Computed values

r2SCAN predicts that CuPt-ordered Ga2AsP in R3m has an electron effective mass in the ab plane of 0.15 mₑ and an electron mass parallel to the c-axis of 0.27 mₑ.
r2SCAN+rVV10 gives triclinic C6H16N2O7P2Zn in P-1 an electron effective mass along an axis tilted 10 degrees from [110] of 0.79 mₑ, an electron effective mass me* at 10° from the (001) normal of 1.1 mₑ and an electron effective mass along an axis tilted 16 degrees from [1−10] of 3.7 mₑ.
r2SCAN+U+rVV10 gives CsTlCoBr4 in P21/m an effective electron mass at 6° to the c direction of 31 mₑ and an electron effective mass m* along a direction tilted 6° from the reciprocal axis a* of 49 mₑ.
r2SCAN predicts that orthorhombic CsPbPdF6 in Imma has an electron mass parallel to the c-axis of 1.3 mₑ, an electron effective mass me* along the a direction of 2.0 mₑ and an electron effective mass me* along the b direction of 26 mₑ.
r2SCAN+rVV10 gives monoclinic Rb3PrBi2Se6 in C2/m an electron effective mass me* at 2° from a of 0.42 mₑ, an electron effective mass me* along the b direction of 0.46 mₑ and an electron effective mass me* at 2° from the (001) normal of 3.9 mₑ.
r2SCAN+rVV10 predicts that monoclinic Rb2SrCl6 in C2/m has an electron effective mass me* at 10° from the (001) normal of 38 mₑ.
r2SCAN+rVV10 predicts that monoclinic Na2HoTmSe4 in P2/m has an electron effective mass me* along the b direction of 0.44 mₑ, an electron effective mass me* at 3° from a of 0.45 mₑ and an electron effective mass me* at 3° from the (001) normal of 0.69 mₑ.
r2SCAN predicts that tetragonal Ce3Si6N11 in P4bm has an electron effective mass in the ab plane of 14 mₑ.
r2SCAN gives Li5CoN2Br in P4/mmm an electron effective mass in the ab plane of 2.0 mₑ and an electron mass parallel to the c-axis of 2.9 mₑ.
r2SCAN gives Sr4(CN2)N2 in Pnma an electron effective mass me* along the b direction of 0.39 mₑ, an electron mass parallel to the c-axis of 0.52 mₑ and an electron effective mass me* along the a direction of 0.57 mₑ.
r2SCAN+rVV10 predicts that C8H16N2O6 in P21/c has an electron effective mass along an axis tilted 8 degrees from [101] of 21 mₑ, an electron effective mass me* along the b direction of 38 mₑ and an electron effective mass along an axis tilted 4 degrees from [10−1] of 39 mₑ.
r2SCAN+rVV10 predicts that Ba3MnNpS6 in R-3c has an electron mass parallel to the c-axis of 11 mₑ.